Calculated properties

r2SCAN gives hexagonal RhPtSb2 (rhodium platinum antimonide) (space group P-6m2) a volume of 20 Å³/atom.

r2SCAN, of the electrons alone, at long wavelengths gives tetragonal Tl2Si3O7 (space group P-421m) a birefringence of 0.005 and a refractive index of 1.841.